| Formula | Space group | Method | Remark | Result |
|---|---|---|---|---|
| In2SnSe4 | #12 | DFT (r2SCAN) | - | volume per atom 28 A^3/atom |
| Ag5Si | #189 | DFT (PBEsol) | without LO-TO splitting | highest Γ-point phonon frequency 197 cm-1 |
| Au2Al | #12 | hybrid DFT (HSE06) | doubtful: it relaxed to a cell whose proportions differ from the given one's by over 8% | frequency of the lowest Γ-point optical mode (negative values denote imaginary frequencies) 53.00 cm-1 |
| Sc3Bi2S | #71 | hybrid DFT (HSE06) | - | frequency of the lowest Γ-point optical mode (negative values denote imaginary frequencies) 45.28 cm-1 |